| formula | case | theory | remark | energy relative to 0.875 perovskite CaTiO3 + 0.125 perovskite SrHfO3 [meV per formula unit] |
|---|---|---|---|---|
| perovskite cell of 8 CaTiO3 units with co-substitution of 1 Ca by Sr and 1 Ti by Hf | single SQS, relaxed to zero stress | r2SCAN+rVV10 | not checked against measurements; the perovskite cell's tilts and polarity may come from its cation order | 58.6 |